First-principles data

When Li2GaAlSe2S2 [C2, No. 5] is calculated with r2SCAN0, the calculated smallest direct gap is 4.277 eV.
We ran HSE on KInTe2 [I-4m2] and found that its calculated smallest direct gap is 1.577 eV.
When HgP2 [Pna21, No. 33] (under uniaxial strain of -0.75% in the [001] direction) is calculated with HSE, the calculated smallest direct gap is 2.077 eV.
We ran HSE on CsH2N [Cm, No. 8] (-1% isotropic strain within the (100) plane) and found that its calculated smallest direct gap is 3.187 eV, its energy relative to the unstrained cell is 0.401 meV/atom and its mean in-plane stress, positive in tension is -0.201 GPa.
When PtSiS [Pca21, No. 29] (external pressure of 5 GPa) is calculated with GLLB-SC, the calculated smallest direct gap is 2.351 eV.
When KO2Cl [Cmcm, No. 63] is calculated with HSE, the calculated smallest direct gap is 4.730 eV.
When SrMg2O3 [Immm, No. 71] is calculated with HSE, the calculated smallest direct gap is 4.922 eV.
We ran LDA on Na2SrPbCl6 [R3, No. 146] and found that its calculated smallest direct gap is 4.136 eV.
When Ca2Ga2Se5 [P-3m1, No. 164] (fixed Ca2Al2Se5 cell) is calculated with HSE06+D3, the calculated smallest direct gap is 0.914 eV.
We ran r²SCAN on ScSbV2O8 [P2] and found that its calculated smallest direct gap is 2.736 eV.
When FrNa2AsO4 [I-42m, No. 121] is calculated with HSE, the calculated smallest direct gap is 4.755 eV.
We ran PBE0 on Ga3AlPAs3 [P3m1, No. 156] (-1% isotropic strain within the (0001) plane) and found that its calculated smallest direct gap is 2.500 eV.